With r2SCAN, we obtain for H interstitial in an amorphous Sn-Zn mixed oxide (Sn:Zn = 1:2 by moles of metal) (154-atom model no. 4) (remark: a learned potential made the glass; not checked against measurements) a mean energy over all O sites, relative to the most stable form found (charge +1) of 0.77 eV and a standard deviation of the energy over all O sites (charge +1) of 0.38 eV. Calculations on interstitial hydrogen in amorphous indium gallium tin oxide (In:Ga:Sn = 4:1:1) (155-atom model no. 4) with r2SCAN (remark: a learned potential made the glass; not checked against measurements) yield a mean energy over all O sites, relative to the most stable form found (charge +1) of 0.98 eV and a standard deviation of the energy over all O sites (charge +1) of 0.40 eV.